Simulation summary

Within N12, Ca2Al2O5 in Ima2, no. 46 (remark: doubtful: it includes the strain energy of another functional's geometry) is found to have an energy of formation of -3.00 eV per atom. As measured, Ca2Al2O5 (phase not stated) has a formation enthalpy of -707 kcal/mol (298 K). Within r2SCAN, Sc4CuAg3O8 in Imm2, no. 44 is found to have an energy of formation of -2.55 eV per atom. BaGa2Ge2 in P-3m1, no. 164 was studied in TM (remark: doubtful: it includes the strain energy of another functional's geometry), where its energy of formation equals -0.35 eV per atom. Cr3Ru in P4/mmm was studied in TM (remark: doubtful: it includes the strain energy of another functional's geometry), where its energy of formation equals 0.13 eV per atom. SnPb5S3Se3 in Cm, no. 8 was studied in LDA (remark: doubtful: it includes the strain energy of another functional's geometry), where its energy of formation equals -0.53 eV per atom. A two-dimensional (2D) nanosheet of Zr4SnSe10 in C2/m, no. 12 (1 layer) was studied in r²SCAN+rVV10 (remark: doubtful: it includes the strain energy of another functional's geometry), where its energy of formation equals -1.25 eV per atom. Within HSE06, Pt3NiO8 in R-3m, no. 166 (remark: doubtful: it includes the strain energy of another functional's geometry) is found to have an energy of formation of -0.47 eV per atom. Ca6Pd2Ge in P-62m, no. 189 was studied in optB88-vdW (remark: doubtful: it includes the strain energy of another functional's geometry), where its energy of formation equals -0.56 eV per atom.